| Compound | Symmetry | Method | Result |
|---|---|---|---|
| Sr2AgAu6Si | C2/m | r2SCAN | formation energy -0.5 eV/atom |
| monoclinic YPS₄ | No. 14 | r2SCAN+rVV10 shifted to the HSE06 gap | static index of refraction (electronic only) 2.28; electronic contribution to the dielectric constant 5.22; optical constant n at 589 nm 2.38; long-wavelength birefringence 0.132; birefringence at 589 nm 0.155; Abbe coefficient 18 |
| monoclinic CsK(SH)₂ | No. 6 | r2SCAN+rVV10 | electron m* (∥ b) 0.39 m₀; electron effective mass at 17° from [101̄] 0.42 m₀; electron effective mass at 7° from [101] 0.61 m₀ |
| ZrNi5B2 | Immm | r2SCAN | modulus of rigidity 115 GPa; modulus of elasticity in tension 297 GPa; transverse contraction ratio 0.29; density 8.08 g/cm³; bulk modulus 238 GPa; elastic anisotropy index Aᵁ 0.70 |
| tetragonal LaYIr₂P₂O₂ | No. 99 | r2SCAN | imaginary dielectric function ε2 (interband only) at 0.5 eV 0.45; imaginary dielectric function ε2 (interband only) at 0.75 eV 3.6; imaginary dielectric function ε2 (interband only) at 1 eV 3.8; imaginary dielectric function ε2 (interband only) at 1.25 eV 4.9; imaginary dielectric function ε2 (interband only) at 1.5 eV 5.1; imaginary dielectric function ε2 (interband only) at 2 eV 5.2 |
| monoclinic Mg₂Ag₃Au₂ | No. 12 | r2SCAN | average interband ε₂ between 800 and 2500 nm 49 |
| orthorhombic Ba₅Ga₄Se₁₀ | No. 42 | r2SCAN+rVV10 | dNN(Ga–Se) 2.35 angstrom; dNN(Ba–Se) 3.14 angstrom |
| orthorhombic Pt₂In₂Ga | No. 71 | r2SCAN | Pt 5d PDOS per atom integrated over occupied states 9.0; normalized first moment of the occupied Pt 5d projected density of states about EF -4.02 eV; In 5s PDOS per atom integrated over occupied states 1.1; normalized first moment of the occupied In 5s projected density of states about EF -5.96 eV; In 5p PDOS per atom integrated over occupied states 2.0; normalized first moment of the occupied In 5p projected density of states about EF -4.16 eV |